Simulation summary

Pd4Pt4Sn (space group I4/mmm)
functional: r²SCAN
mass per unit volume: 15.80 g/cm^3
formation energy ΔEcp relative to the most competing phases: -3 meV/atom
cohesive energy: 4.95 eV atom⁻¹
density of states at the Fermi level: 1.02 per eV per atom

Ca2SiSe4 (space group Fd-3m)
functional: r²SCAN
mass per unit volume: 3.87 g/cm^3
formation energy ΔEcp relative to the most competing phases: 186 meV/atom
cohesive energy: 4.08 eV atom⁻¹

BiCuBr4 (space group P4122)
functional: r²SCAN
mass per unit volume: 5.24 g/cm^3
formation energy ΔEcp relative to the most competing phases: 30 meV/atom
cohesive energy: 2.56 eV atom⁻¹

Ca4Bi2O (space group Pnma)
functional: r²SCAN
mass per unit volume: 4.98 g/cm^3
formation energy ΔEcp relative to the most competing phases: 42 meV/atom
cohesive energy: 3.94 eV atom⁻¹

thorium oxytelluride (space group P4/nmm)
functional: r2SCAN+rVV10
mass per unit volume: 9.58 g/cm^3
cohesive energy: 6.79 eV atom⁻¹
expt.: density = 9.72 g/cm³ (PbFCl type, X-ray density, X-ray diffraction)

BaTa6Re4As4 (space group P4/mmm)
functional: r2SCAN+rVV10
mass per unit volume: 13.06 g/cm^3
formation energy ΔEcp relative to the most competing phases: 143 meV/atom
cohesive energy: 6.94 eV atom⁻¹
density of states at the Fermi level: 0.36 per eV per atom

Ba4Sb2O (space group I4mm)
functional: r²SCAN
mass per unit volume: 5.23 g/cm^3
formation energy ΔEcp relative to the most competing phases: -60 meV/atom
cohesive energy: 4.09 eV atom⁻¹

Ba2ZnAlF9 (space group Pnma)
functional: r²SCAN
mass per unit volume: 4.95 g/cm^3
formation energy ΔEcp relative to the most competing phases: 5 meV/atom
cohesive energy: 5.08 eV atom⁻¹

Sc4ZrNb3Al6 (space group P6mm)
functional: r²SCAN
mass per unit volume: 4.54 g/cm^3
formation energy ΔEcp relative to the most competing phases: -3 meV/atom
cohesive energy: 4.91 eV atom⁻¹
density of states at the Fermi level: 0.58 per eV per atom

CaMnO2 (space group R-3m)
functional: r2SCAN+U
mass per unit volume: 4.30 g/cm^3
formation energy ΔEcp relative to the most competing phases: 23 meV/atom

SbSiAsO6 (space group P312)
functional: r2SCAN+D4
mass per unit volume: 5.46 g/cm^3

Mg15InSn15BP32 (space group P1)
functional: r2SCANh
mass per unit volume: 3.48 g/cm^3
formation energy ΔEcp relative to the most competing phases: 37 meV/atom